With DFT-r2SCAN, we obtain for CeCo4B in P6/mmm a log moment slope with log volume of 1.75 and a hydrostatic bulk modulus of 165 GPa. Calculations on MgTiCoIr in F-43m with DFT-r2SCAN yield a log moment slope with log volume of 3.83 and a hydrostatic bulk modulus of 156 GPa. With DFT-r2SCAN, we obtain for Ti3Co2Sn3 in P-62m a log moment slope with log volume of 2.04 and a hydrostatic bulk modulus of 118 GPa. With DFT-r2SCAN, we obtain for Ti6WZn5 in Cmmm a log moment slope with log volume of 11.9 and a hydrostatic bulk modulus of 130 GPa. With DFT-r2SCAN, we obtain for Tb3Mn2C6 in P63/m (remark: 4f moments left out) a log moment slope with log volume of 1.88 and a hydrostatic bulk modulus of 142 GPa. Calculations on BaCoGa3 in Pm-3m with DFT-r2SCAN yield a log moment slope with log volume of 6.91 and a hydrostatic bulk modulus of 68.6 GPa. Calculations on VPd15Sn4 in P4/mmm with DFT-r2SCAN yield a log moment slope with log volume of 1.51 and a hydrostatic bulk modulus of 169 GPa. With DFT-r2SCAN, we obtain for FeNiSb4 in P2/m a log moment slope with log volume of 5.03 and a hydrostatic bulk modulus of 72.6 GPa. With DFT-r2SCAN, we obtain for ZrFe5Al7 in Imm2 a log moment slope with log volume of 1.28 and a hydrostatic bulk modulus of 129 GPa. With DFT-r2SCAN, we obtain for Ti4NbCo5 in P4/mmm a log moment slope with log volume of 1.71 and a hydrostatic bulk modulus of 167 GPa. Calculations on La4SbAs2 in Cmcm with r2SCAN+rVV10 yield a log moment slope with log volume of 2.71 and a hydrostatic bulk modulus of 56.9 GPa. With DFT-r2SCAN, we obtain for Zr4Cu3Ga in Pmm2 a log moment slope with log volume of 3.61 and a hydrostatic bulk modulus of 122 GPa.